DFT results

[DFT (PBEsol)] tetragonal Cu₃Si₄ (I4/mmm) (remark: doubtful: the cell is unstable against strain in DFT): c11 = 128.3 GPa, c12 = 128.6 GPa, c13 = 79.92 GPa, c33 = 263.9 GPa, c44 = -17.85 GPa
[PET-OMat-S (machine-learned potential)] cubic InKMgSr (F4̄3m): c11 = 16.35 GPa, c12 = 16.96 GPa, c44 = 14.93 GPa
[MACE-MPA-0 (machine-learned potential)] hexagonal Ga₂MnSn₆ (P6̄2m) (remark: not the ground state): c11 = 34.55 GPa, c12 = 41.44 GPa, c13 = 27.28 GPa, c33 = 52.31 GPa, c44 = 15.69 GPa
[DFT (PBEsol)] tetragonal AlLa₂Y (I4̄m2) (remark: doubtful: the cell is unstable against strain in DFT): c11 = 26.90 GPa, c12 = 84.14 GPa, c13 = 24.93 GPa, c33 = 70.90 GPa, c44 = 27.79 GPa
[PET-MAD-S 1.6 (machine-learned potential)] rhombohedral ClF₂Rb (R3̄m): c11 = 27.79 GPa, c12 = 14.58 GPa, c13 = 13.52 GPa, c33 = 20.38 GPa, c44 = -1.30 GPa
[PET-OMat-S (machine-learned potential)] cubic Ga₇Zn (Fm3̄m): c11 = 46.17 GPa, c12 = 42.61 GPa, c44 = -3.15 GPa
[PET-OMat-S (machine-learned potential)] tetragonal Al₄Ir₂MoNb (P4̄m2): c11 = 161.9 GPa, c12 = 166.0 GPa, c13 = 123.1 GPa, c33 = 228.1 GPa, c44 = 61.21 GPa
[PET-OMat-S (machine-learned potential)] cubic Co₂GaRu (Fm3̄m): c11 = 184.6 GPa, c12 = 191.5 GPa, c44 = 113.6 GPa
[rVV10] XeBr2 (I4/mmm): c11 = 7.43 GPa, c12 = 9.94 GPa, c13 = -1.20 GPa, c33 = 45.54 GPa, c44 = 0.64 GPa
[SevenNet-l3i5 (machine-learned potential)] tetragonal OSbTaY (P4/nmm): c11 = 141.4 GPa, c12 = 143.8 GPa, c13 = 84.02 GPa, c33 = 77.98 GPa, c44 = 48.85 GPa
[MACE-MPA-0 (machine-learned potential)] tetragonal Mo₅Ru₃ (P4/mmm): c11 = 225.4 GPa, c12 = 313.7 GPa, c13 = 250.2 GPa, c33 = 356.8 GPa, c44 = 61.02 GPa
[r2SCAN meta-GGA] cubic NbRb₃Se₄ (I4̄3m) (remark: doubtful: the cell is unstable against strain in DFT): c11 = 36.02 GPa, c12 = 4.07 GPa, c44 = -4.81 GPa
[DFT (PBEsol)] HfIrAuSn (I-4m2) (remark: doubtful: the cell is unstable against strain in DFT): c11 = 213.2 GPa, c12 = 140.3 GPa, c13 = 163.8 GPa, c33 = 225.2 GPa, c44 = 45.61 GPa
[PBEsol+D3(BJ)] rhombohedral ILiO₆Sr₂ (R3̄): c11 = 119.9 GPa, c12 = 101.6 GPa, c13 = 54.40 GPa, c33 = 197.8 GPa, c44 = 47.08 GPa
[DFT (PBEsol)] tetragonal BiLuO₈PY (I4̄m2) (remark: doubtful: the cell is unstable against strain in DFT): c11 = 205.2 GPa, c12 = 68.39 GPa, c13 = 92.71 GPa, c33 = 291.2 GPa, c44 = -8.32 GPa
[PET-OMat-S (machine-learned potential)] trigonal C₄HfNb₂Ta (P3m1) (remark: doubtful: the cell is unstable against strain in DFT): c11 = 261.4 GPa, c12 = 278.5 GPa, c13 = 101.3 GPa, c33 = 239.4 GPa, c44 = 89.67 GPa